Calculated properties

Compound  Space group  Theory  L*  a* (CIELAB colour)  b* coordinate in CIELAB colour space  Chroma (C*_ab)
AuPtSn4  P4/mmm  r²SCAN  86  0.00  11  11